{"formula": "Pm-3m NdB6(111) on Im-3m Li(110)", "xc": "r²SCAN+rVV10", "work of separation [J/m²]": 1.53, "shortest distance across [Å]": 2.23, "contact potential [eV]": 0.93}
{"formula": "SrBi2Ta2O9(100) on a ZnSiAs2(100) substrate", "xc": "r²SCAN+rVV10", "work of separation [J/m²]": 1.08, "shortest distance across [Å]": 1.62, "interface dipole [eV]": 1.11}
{"formula": "WSi2(001) on a NbAu2(10-10) substrate", "xc": "r²SCAN+rVV10", "work of separation [J/m²]": 4.59, "shortest distance across [Å]": 2.37, "contact potential [eV]": 0.47}
{"formula": "Pm-3m CuAu3(111) on Pnna BiNbO4(010)", "xc": "r²SCAN+rVV10", "remark": "this method failed a lab check: work of separation", "work of separation [J/m²]": 0.47}
{"formula": "CaGa4O7(20-1) on a WSe2(0001) substrate", "xc": "r²SCAN+rVV10", "work of separation [J/m²]": 0.39, "shortest distance across [Å]": 2.93, "interface dipole [eV]": 0.40}
{"formula": "Ag(001) on a C(001) (diamond type) substrate", "xc": "r²SCAN+rVV10", "remark": "this method failed its lab check", "work of separation [J/m²]": 1.74, "work of adhesion (at most twice the metal's surface energy) [J/m²]": 1.74, "contact angle [degrees]": 70, "experimental value": "Ag on C (graphite): work of adhesion 0.25 J/m² (1273 K, liquid metal, contact angle)"}
{"formula": "Ba4Sb2O(101) on a SrMg2Sb2(0001) substrate", "xc": "r²SCAN+rVV10", "work of separation [J/m²]": 0.72, "shortest distance across [Å]": 1.90, "interface dipole [eV]": -1.70}
{"formula": "IrO2(110) on a WSi2(001) substrate", "xc": "r²SCAN+rVV10", "work of separation [J/m²]": 4.20, "shortest distance across [Å]": 1.64, "contact potential [eV]": 1.49}
{"formula": "BiInO3(100) on a Ge(110) substrate", "xc": "r²SCAN+rVV10", "work of separation [J/m²]": 1.49, "shortest distance across [Å]": 1.85, "interface dipole [eV]": -0.45}
{"formula": "P63/mmc MoS2(0001) on R-3c Al2O3(0001)", "xc": "r²SCAN+rVV10", "work of separation [J/m²]": 0.47, "shortest distance across [Å]": 2.79, "interface dipole [eV]": -0.60}
{"formula": "Pmn21 AgCu2PS4(110) on Fm-3m Mg2Ge(111)", "xc": "r²SCAN+rVV10", "work of separation [J/m²]": 0.72, "shortest distance across [Å]": 2.40, "interface dipole [eV]": 0.83}
{"formula": "Y2BiO2(103) on a CuSbS2(001) substrate", "xc": "r²SCAN+rVV10", "remark": "this method failed a lab check: work of separation", "work of separation [J/m²]": 0.72}
{"formula": "CuAu(101) on an orthorhombic perovskite-type SrHfO3(001) substrate", "xc": "r²SCAN+rVV10", "remark": "this method failed a lab check: a work of adhesion's change between two substrates", "work of separation [J/m²]": 1.01, "work of adhesion (at most twice the metal's surface energy) [J/m²]": 1.01, "contact angle [degrees]": 106}
{"formula": "I-42d CdSnP2(101) on F-43m GaSb(110)", "xc": "r²SCAN+rVV10", "work of separation [J/m²]": 0.88, "shortest distance across [Å]": 2.32, "interface dipole [eV]": -0.01}
{"formula": "Pm-3m ZrRh3(100) on Pm-3m Mg3NF3(100)", "xc": "r²SCAN+rVV10", "remark": "this method failed a lab check: work of separation", "work of separation [J/m²]": 1.51}
{"formula": "Pmc21 InGaN2(100) [wurtzite (11-20)] on P-3m1 SrMg2Sb2(0001)", "xc": "r²SCAN+rVV10", "work of separation [J/m²]": 1.79, "shortest distance across [Å]": 1.99, "interface dipole [eV]": 0.84}
{"formula": "I4/mmm In(001) on Pa-3 PdSb2(100)", "xc": "r²SCAN+rVV10", "work of separation [J/m²]": 1.15, "shortest distance across [Å]": 2.70, "contact potential [eV]": -0.63}
{"formula": "TaB2(10-12) on a Cu2MgSiSe4(010) substrate", "xc": "r²SCAN+rVV10", "remark": "this method failed a lab check: work of separation", "work of separation [J/m²]": 2.04}
{"formula": "Pt3Ge(101) on a GaS(0001) substrate", "xc": "r²SCAN+rVV10", "remark": "this method failed a lab check: work of separation", "work of separation [J/m²]": 0.54}
{"formula": "MoSi2(110) on a Co2FeSi(111) substrate", "xc": "r²SCAN+rVV10", "work of separation [J/m²]": 4.62, "shortest distance across [Å]": 2.23, "contact potential [eV]": -0.48}
{"formula": "P-3m1 Rb2PtC2(10-10) on P-31m CaSb2O6(10-12)", "xc": "r²SCAN+rVV10", "work of separation [J/m²]": 0.85, "shortest distance across [Å]": 2.60, "interface dipole [eV]": -3.60}
{"formula": "ZrSiO4(110) on a CsICl2(10-11) substrate", "xc": "r²SCAN+rVV10", "work of separation [J/m²]": 0.55, "shortest distance across [Å]": 2.12, "interface dipole [eV]": -0.80}
{"formula": "Sb(0001) on a TaN(001) (rock salt type) substrate", "xc": "r²SCAN+rVV10", "work of separation [J/m²]": 1.36, "work of adhesion (at most twice the metal's surface energy) [J/m²]": 0.60, "contact angle [degrees]": 0, "spacing [Å]": 2.69}
{"formula": "Mo(110) on a niobium monoxide-type NbO(110) substrate", "xc": "r²SCAN+rVV10", "work of separation [J/m²]": 3.68, "work of adhesion (at most twice the metal's surface energy) [J/m²]": 3.68, "contact angle [degrees]": 85, "spacing [Å]": 1.79}